Calculated properties

Within r²SCAN, Zr at the Σ19 symmetric tilt grain boundary of bcc Mo with boundary plane (116) and tilt axis [11̄0] (areal solute density 1/0.61 nm⁻²) (remark: not checked against measurements) is found to have a free-surface segregation energy from a substitutional site in bulk Mo (negative if bound) (solute left where the cleavage finds it) of -0.75 eV.